formula	space group	system	method	remark	result
Ra2AsI	R-3m	(11-20) surface, 7.4 Å film	HSE	-	mean distance to the nearest neighbour 3.334 Å; distance between the film's outermost nuclei 4.985 Å; shortest distance between two atoms 3.138 Å
Ba2OsInO6	Fm-3m	neutral vacancy on the O sublattice (V_O), supercell of 40 atoms	r²SCAN	not the ground state	mean outward shift of the defect site's first shell of neighbours -0.335 Å; largest shift of a host atom 0.591 Å